Calculated properties

- the gas-phase ligand exchange WH(O)2Cl + AlH3 → WH2(O)2 + AlH2Cl: PW6B95-D3(BJ)//ωB97X-D3(BJ) (remark: not checked against measurements) H(TS) − ΣH(isolated starting reactants) at 298 K for step 2 of 2 on the singlet path -124.6 kJ/mol
- the gas-phase silylation Rh(acac)(cod) + SiH2Cl2 → Rh(SiHCl2)(cod) + Hacac, Hacac: acetylacetone (enol), acac: acetylacetonate, cod: 1,5-cyclooctadiene: PBE0-D3(BJ)//ωB97X-D3(BJ) (remark: not checked against measurements) H(TS) − ΣH(isolated starting reactants) at 298 K for step 1 of 2 on the singlet path 3.6 kJ/mol
- gas-phase addition Ta((CH₃)₃CN)(N(CH₃)₂)3 + BCl₃ -> Ta(BCl₂NC(CH₃)₃)(N(CH₃)₂)3Cl: r²SCAN-D4//ωB97X-D3(BJ) (remark: not checked against measurements; a lower saddle may exist) H(TS) − ΣH(isolated starting reactants) at 298 K for step 2 of 2 on the singlet path -113.1 kJ/mol
- gas-phase oxidative addition Pt(CH3)2(cod) + SiH2Cl2 → Pt(SiH2Cl)(CH3)2(cod)Cl, cod: 1,5-cyclooctadiene: PW6B95-D3(BJ)//ωB97X-D3(BJ) (remark: the same calculation in ωB97M-V missed its lab check on activation energies; part of the path wasn't followed, so the barrier may be higher) enthalpy barrier at 298 K for the singlet channel relative to the free reactants 81.0 kJ/mol
- gas-phase addition Mo((CH3)3CN)2Cl2 + BH3 → MoH(BH2NC(CH3)3)((CH3)3CN)Cl2: r²SCAN-D4//ωB97X-D3(BJ) (remark: not checked against measurements) H(TS) − ΣH(isolated starting reactants) at 298 K for step 2 of 2 on the singlet path -92.7 kJ/mol
- the gas-phase reaction Ru(C2H5)Cp(CO)2 + Si(O)(OSiH3)2 → Ru(OSi(OSiH3)2(CH2CH3))Cp(CO)2, second reactant: a molecular model of a silanone, which is an Si=O; surface modeled: silica: r²SCAN-D4//ωB97X-D3(BJ) (remark: not checked against measurements) H(TS) − ΣH(isolated starting reactants) at 298 K for step 2 of 2 on the singlet path -83.9 kJ/mol
- reaction of gaseous Pt(CH₃)₂(cod) with AlI₃ to give Pt(CH₃)(cod)I and Al(CH₃)I₂, cod: 1,5-cyclooctadiene: r²SCAN-D4//ωB97X-D3(BJ) (remark: not checked against measurements; the saddle lies below the separated products; part of the path wasn't followed, so the barrier may be higher) enthalpy barrier at 298 K for the singlet channel relative to the free reactants -53.7 kJ/mol
- gas-phase ligand exchange Rh(EtCp)(CO)2 + AlH3 → RhH(CO)2 + AlH2(EtCp): PW6B95-D3(BJ)//ωB97X-D3(BJ) (remark: not checked against measurements) H(TS) − ΣH(isolated starting reactants) at 298 K for step 2 of 2 on the singlet path -38.7 kJ/mol
- gas-phase ligand-exchange reaction TaI₅ + TiCl₄ → TaClI₄ + TiCl₃I: ωB97M-V//ωB97X-D3(BJ) (remark: not checked against measurements) H(TS) − ΣH(isolated starting reactants) at 298 K for step 1 of 2 on the singlet path -17.9 kJ/mol
- protolysis reaction TaI₅(g) + (CH₃)₂NNH₂(g) → Ta(CH₃N(CH₃)NH)I4(g) + HI(g): ωB97M-V//ωB97X-D3(BJ) (remark: this method missed its lab check on activation energies) H(TS) − ΣH(isolated starting reactants) at 298 K for step 1 of 2 on the singlet path -10.5 kJ/mol
- gas-phase ligand exchange Rh(EtCp)(cod) + AlH3 → RhH(cod) + AlH2(EtCp), cod: 1,5-cyclooctadiene: r²SCAN-D4//ωB97X-D3(BJ) (remark: not checked against measurements; one step's saddle wasn't found in DFT) H(TS) − ΣH(isolated starting reactants) at 298 K for step 1 of 2 on the singlet path 2.2 kJ/mol
- gas-phase ligand-exchange reaction HfF₄ + BCl₃ → HfClF₃ + BCl₂F: r²SCAN-D4//ωB97X-D3(BJ) (remark: not checked against measurements) H(TS) − ΣH(isolated starting reactants) at 298 K for step 2 of 2 on the singlet path -43.9 kJ/mol